Computed values

Cl2H2I2U (C2/m) by r2SCAN+rVV10 -> net moment 0.29 μB/atom
KCoZrS3 (P21/m) by r²SCAN -> net moment 0.00 μB/atom